DFT results

Task: estimate the r2SCAN+rVV10 result for ZnC [#164].
Answer: bulk modulus B_0 90 GPa

Q: What does r2SCAN give for CaIr6Al12 [R-3m]?
A: The bulk modulus B_0 is 127 GPa.

Q: What does r2SCAN give for SrYMg2 [#123]?
A: The bulk modulus B_0 is 30 GPa.

Task: estimate the r2SCAN result for Ag2ScGaS4 [#82].
Answer: bulk modulus B_0 64 GPa

Q: What does r2SCAN+rVV10 give for Al2Si4O10(O2) [#2]?
A: The bulk modulus B_0 is 56 GPa.

Task: estimate the r2SCAN+U result for Ca2ScWO6 [#12].
Answer: bulk modulus B_0 168 GPa

Task: estimate the r2SCAN result for LaMnSe3 [#62].
Answer: bulk modulus B_0 70 GPa

Task: estimate the r2SCAN result for Na3GaP2 [#72].
Answer: bulk modulus B_0 27 GPa

Task: estimate the r2SCAN result for LaNi3Ge2 [#194].
Answer: bulk modulus B_0 126 GPa

Task: estimate the r2SCAN result for ErCoC [#131].
Answer: bulk modulus B_0 142 GPa

Q: What does r2SCAN give for ScRh5Al4 [P4/mmm]?
A: The bulk modulus B_0 is 198 GPa.

Task: estimate the r2SCAN result for LaAlSi [#109].
Answer: bulk modulus B_0 82 GPa

Q: What does r2SCAN give for Fe2Co5Ir [I4/mmm]?
A: The bulk modulus B_0 is 217 GPa.

Task: estimate the r2SCAN result for ZrIrSn [#190].
Answer: bulk modulus B_0 169 GPa

Q: What does r2SCAN give for Ca2Pt3O8 [#166]?
A: The bulk modulus B_0 is 133 GPa.

Task: estimate the r2SCAN result for Ba2Pd2Sn [#15].
Answer: bulk modulus B_0 48 GPa